Simulation summary

trigonal GaAl3AsSb3 (space group No. 156), (11-20)-oriented surface, d_slab = 6.4 Å
functional: DFT (LDA)
computed E_g: 0.61 eV

orthorhombic NbReS2Te2 (space group No. 44), (110)-oriented surface, d_slab = 5.1 Å
functional: DFT (r2SCAN)
remark: doubtful: it includes the strain energy of another functional's geometry
surface energy γ: 0.50 J/m^2

tetragonal AgRa2ReS4O2 (space group No. 139)
functional: SCAN
remark: doubtful: it includes the strain energy of another functional's geometry
energy of mixing ΔE_mix (reference states: AgRa2ReO6 and AgRa2ReS6, both in space group Fm-3m): -16.52 meV/atom

CuInSiO4 (space group Imma), Al substituting for Si, 1 in 6
functional: r2SCAN+D3(BJ)
remark: doubtful: it includes the strain energy of another functional's geometry
substitution energy: -0.21 eV

orthorhombic Pd3NiZn2 (space group No. 65), (010)-oriented surface, d_slab = 19.0 Å
functional: DFT-PBEsol
electronic DOS in a window of about ±0.2 eV centered on the Fermi energy: 0.754 states/eV per atom
largest on-site spin moment: 0.314 μB

monoclinic PbGe3Se3Te (space group No. 8)
functional: DFT-PBEsol
remark: doubtful: the cells may differ in a second way, such as a distortion that only some of them made, so their differences needn't come from the stated change
computed E_g: 0.24 eV

orthorhombic SrZrSb2O8 (space group No. 65)
functional: hybrid DFT (HSE06)
computed E_g: 3.16 eV

cubic Hf3SnO8 (space group No. 215)
functional: AM05
heat of formation: -3.05 eV atom⁻¹

Pd3Ni (space group P63/mmc), (0001) surface, 8.8 Å film
functional: PBEsol+DMFT
largest lasting magnetic moment of any d shell in the paramagnetic regime: 0.931 μB
largest equal-time local magnetic moment of any d shell: 1.047 μB

rhombohedral Al3B2As5 (space group No. 160), (11-20)-oriented surface, d_slab = 5.6 Å
functional: rev-vdW-DF2
E_vac − E_VBM: 4.36 eV

orthorhombic ScOCl (space group No. 59)
functional: HSE06+D3
mean atomic volume: 18.9 Å³/atom

trigonal Zr2CuZn6 (space group No. 164), (10-10)-oriented surface, d_slab = 9.3 Å
functional: DFT-PBEsol
surface energy γ: 1.57 J/m^2

La5Ge2Te (space group Fmmm), neutral Ge-on-Te antisite, 32-atom cell
functional: r2SCAN+SOC
electronic DOS in a window of about ±0.4 eV centered on the Fermi energy: 1.038 states/eV per atom

orthorhombic Ca3InNSb2 (space group No. 71), Sb-site Si, 1 out of 10
functional: DFT (r2SCAN)
lattice parameter a: 4.593 Å
unit-cell parameter b: 4.725 Å
unit cell dimension c: 15.89 Å
average nearest-neighbor distance at the 9-coordinate dopant site: 3.165 Å
lattice volume change on a per-atom basis: -0.753 %

rhombohedral Sb (space group No. 166)
functional: MVS
computed E_g: 0.00 eV
experiment: Sb (amorphous): band gap = 0.1 eV

PtAu15 (space group P-6m2), neutral Pt-on-Au antisite (site 5 of 5), 32-atom cell
functional: DFT (r2SCAN)
average displacement of first-nearest-neighbor atoms away from the defect site: -0.019 Å
maximum change in position of a host atom: 0.047 Å